Computed values

r²SCAN gives a Be_Si center in beta-silicon nitride (P63/m) (charge -2) an on-site IFC of Be (softest axis) of 11.6 eV/Å², a Be self-force constant in the principal direction of intermediate stiffness of 12.8 eV/Å² and an on-site force constant of Be along the stiffest direction of 13.5 eV/Å². ωB97M-V/SMD//B3LYP-D4 predicts that the second intermediate in the aqueous cleavage of the Ga-O bond of Ga(OH)2(H2O)-OSi(OH)3 (a cluster model of a silicate of Ga) by HF with H3O⁺ (3 further explicit waters, etchant at 1 mol/L, its parts already together, a path on which the metal first binds the new group; at this point: with the bond whole and a new group other than water on the metal) has a Wiberg bond index (WBI) for the Ga-O bond to the departing group of 0.32, an IAO-derived charge of the gallium center of 1.42 e, an IAO partial charge of the leaving oxygen atom of -0.86 e and a new-bond Ga–F Wiberg index of 0.53. r²SCAN on r²SCAN+rVV10 geometries gives a surface Cu atom (bonded to 9 Cu, and to Al of the adsorbate; level with the adsorbate-free surface's top heavy atom; one of 2 alike) beside intact adsorbed AlEt3 on bare Cu(111) slab (coverage 1.14 per nm²) a ground-state Bader charge of Cu of -0.14 e and an atoms-in-molecules (AIM) charge on Cu with the core vacancy present and its charge counted of 0.37 e. r²SCAN+rVV10 predicts that a gain peak (mostly the Sb-H stretch of SbH2 bonded to Si; the lower in wavenumber of 2 such) in the infrared difference spectrum (after less before, reacting groups only, field normal to the surface, 20 cm-1 line width) of the step SbH3(g) → SbH2* + H* (at the two atoms of one dimer (bare Si and bare Si)) on bare Si(001) slab with the (2×1) reconstruction (2.4 nm² cell) (remark: not checked against measurements; this method's intensities are noisy on Si and Ge, and weak ones by twofold or more; the product may have lower forms) has a per-cell gain in infrared absorption intensity, given as that of one equally tall line of 1.1 km/mol.